(110) L21 Ni₂ZrGa surface by the study of adsorption in HSE06+D4 (starting from r²SCAN's structures) => adsorption energy ΔE_O calculated with HSE06+D4 -2.13 eV, adsorption energy ΔE_N calculated with HSE06+D4 -2.11 eV, E_ads(N) − E_ads(O) (HSE06+D4) 0.02 eV
silver magnesium gallium telluride (AgMg₂GaTe₄) (I4̄2m), (102) facet by the study of adsorption in HSE06+D4 (starting from r²SCAN+rVV10's structures) => adsorption energy ΔE_O calculated with HSE06+D4 0.91 eV, adsorption energy ΔE_S calculated with HSE06+D4 0.02 eV, E_ads(O) − E_ads(S) (HSE06+D4) 0.887 eV
calcium palladium phosphide (CaPd₄P₃) (Pnma), (100) facet by the study of adsorption in HSE06+D4 (starting from r²SCAN's structures) => adsorption energy ΔE_O calculated with HSE06+D4 -1.23 eV, adsorption energy E_ads of OH calculated using HSE06 with the D4 dispersion correction -0.45 eV, E_ads(O) − E_ads(OH) (HSE06+D4) -0.78 eV
magnesium gold indium telluride (Mg₂AuInTe₄) (I4̄2m), (102) facet by the study of adsorption in HSE06+D4 (starting from r²SCAN+rVV10's structures) => adsorption energy ΔE_O calculated with HSE06+D4 0.77 eV, adsorption energy ΔE_S calculated with HSE06+D4 0.02 eV, E_ads(O) − E_ads(S) (HSE06+D4) 0.744 eV
Hf3N2 (Immm), (001) surface by the study of adsorption in HSE06+D4 (starting from r²SCAN's structures) => adsorption energy ΔE_O calculated with HSE06+D4 -2.90 eV
scandium thallium phosphide (Sc₂TlP) (R3̄m), (101̄4) facet by the study of adsorption in HSE06+D4 (starting from r²SCAN's structures) => adsorption energy ΔE_O calculated with HSE06+D4 -1.53 eV, adsorption energy ΔE_S calculated with HSE06+D4 -2.19 eV, E_ads(O) − E_ads(S) (HSE06+D4) 0.66 eV
Ag2CdGeTeS3 (Cm), (010) surface by the study of adsorption in HSE06+D4 (starting from r²SCAN+rVV10's structures) => adsorption energy ΔE_O calculated with HSE06+D4 1.44 eV, adsorption energy ΔE_S calculated with HSE06+D4 0.19 eV, E_ads(O) − E_ads(S) (HSE06+D4) 1.247 eV
InAlSb2 (P-4m2), (112) surface by the study of adsorption in HSE06+D4 (starting from r²SCAN+rVV10's structures) => adsorption energy ΔE_O calculated with HSE06+D4 -0.02 eV, adsorption energy ΔE_S calculated with HSE06+D4 -0.59 eV, E_ads(O) − E_ads(S) (HSE06+D4) 0.568 eV
niobium gallium silicide (NbGaSi) (Cmcm), (151) facet by the study of adsorption in HSE06+D4 (starting from r²SCAN's structures) => adsorption energy ΔE_O calculated with HSE06+D4 -0.969 eV
V₄W₃ intermetallic (I4/mmm), (001) facet by the study of adsorption in HSE06+D4 (starting from r²SCAN's structures) => adsorption energy ΔE_O calculated with HSE06+D4 -2.78 eV
(011̄8) ordered Zr₀.₇₅Ti₀.₂₅N surface (R3̄m) by the study of adsorption in HSE06+D4 (starting from r²SCAN's structures) => adsorption energy ΔE_O calculated with HSE06+D4 -1.30 eV
(0001) anti-CdI2-type tantalum hemicarbide surface by the study of adsorption in HSE06+D4 (starting from r²SCAN's structures) => adsorption energy ΔE_O calculated with HSE06+D4 -2.77 eV
ZrNb2C3 (P-3m1), (01-12) surface by the study of adsorption in HSE06+D4 (starting from r²SCAN's structures) => adsorption energy ΔE_O calculated with HSE06+D4 -0.017 eV
(100) Cu₂CdSnSe₂S₂ surface (C2), slab: large by the study of adsorption in HSE06+D4 (starting from r²SCAN+rVV10's structures) => adsorption energy ΔE_O calculated with HSE06+D4 2.53 eV, adsorption energy ΔE_S calculated with HSE06+D4 1.11 eV, E_ads(O) − E_ads(S) (HSE06+D4) 1.426 eV
vanadium carbide (V₃C) (Cmcm), (010) facet by the study of adsorption in HSE06+D4 (starting from r²SCAN's structures) => adsorption energy ΔE_O calculated with HSE06+D4 -3.38 eV
zirconium aluminum nitride (Zr₄AlN₂) (P6₃/mmc), (0001) facet by the study of adsorption in HSE06+D4 (starting from r²SCAN's structures) => adsorption energy ΔE_O calculated with HSE06+D4 -3.43 eV